DFT results

Sc6TeSe2 (P21/c), (10-2) surface | r2SCAN | work function: 3.41 eV
rhombohedral F$_6$HfMg (R$\bar{3}$) | HSE06 | position of the strongest Raman peak (HSE06): 264 cm-1 | HSE06 Raman efficiency of the most intense line above 50 cm⁻¹: 14.4 10⁻⁹ per cm and steradian | total Raman scattering efficiency above 50 cm⁻¹ (HSE06, LO modes excluded): 20.4 10⁻⁹ per cm and steradian | area of the most intense Raman band as a percentage of the total spectral area (HSE06): 70 % | ω$_{max}$(Γ) in HSE06 without LO-TO splitting: 663 cm-1